crystal & space group & theory & result \\
\hline
Cu4YIn & F-43m & PBEsol & heat of formation -0.30 eV per atom \\
FeMnB2 & Amm2 & PBEsol & VRH Poisson's ratio 0.242; longitudinal wave velocity of the polycrystalline aggregate 8.778 km/s; transverse sound velocity vt of the polycrystalline aggregate 5.120 km/s; Debye temperature from elastic wave velocities 848.3 K \\